Simulation summary

- atomic S adsorbed on Ru(0001), with a quarter layer of O in hcp hollows (2×2), coverage 0.99 per nm²: r2SCAN+rVV10 shortest bond from adsorbate S to surface Ru 2.31 Å